| Formula | Space group | Theory | Remark | net magnetization [μB/atom] |
|---|---|---|---|---|
| MnScTiO5 | P4mm | r²SCAN+U | the magnetic order is undecided | 0.50 |
| SrLa2ZnO5 | Pnma | r2SCAN meta-GGA | - | 0.00 |